First-principles data

Mn2Ge [P63/mmc], +1% biaxial strain in the (0001) plane, other dimensions held by HSE06 (remark: doubtful) → strain energy Es 1.902 meV per atom, mean in-plane stress σ∥ (positive = tensile) 1.560 GPa
SrPtSe₆ [No. 2] by PBEsol (remark: doubtful) → one-third of the trace of the high-frequency dielectric tensor 13.96, zero-frequency electronic refractive index (directional average) 3.737
VW₃ [No. 71] by PBEsol → formation energy -0.08 eV atom⁻¹
WZnAl2 [I-4m2], -2% biaxial strain in the (001) plane by PBEsol → D(E) averaged from about 0.2 eV below to about 0.2 eV above EF 0.142 states/eV per atom, strain energy Es 14.27 meV per atom, mean in-plane stress σ∥ (positive = tensile) -8.279 GPa
Ba₂AlNbO₆ [No. 225], in the unit cell of Ba₂AlBiO₆ by rSCAN → calculated minimum direct band gap 3.174 eV
Ti₂Ni₅Pd [No. 21] by LDA → mean atomic volume 11.6 Å³/atom
ordered Mo₀.₅W₀.₅Rh₃ [No. 187] by rSCAN (remark: doubtful: it includes the strain energy of another functional's geometry) → formation energy -0.26 eV atom⁻¹
FeIr₂ [No. 164] by HISS (remark: doubtful) → mean atomic volume 13.8 Å³/atom